Computed values

wurtzite gallium nitride, Zn_Ga–Zn_Ga, charge 0, spin 1, about Cs symmetry, nucleus: Zn with 4 N at 1.99 to 2.06 Å, part of the defect, 2.06 Å from the atom with the most spin, mean of 2 alike by DD-PBE0 on HSE06 geometries (remark: probably depends on the cell's size) → ⁶⁷Zn quadrupolar coupling constant CQ 21.5 MHz, atomic spin population (Voronoi partitioning) 0.046 electrons